Calculated properties

Formula	Space group	Method	Average volume per atom [Å³ per atom]
ArSe2	P2	r²SCAN+rVV10	31